Simulation summary

Al2 As1 In1 P2 [#119]
functional: PBEsol
remark: without LO-TO splitting
highest zone-center phonon: 419 cm-1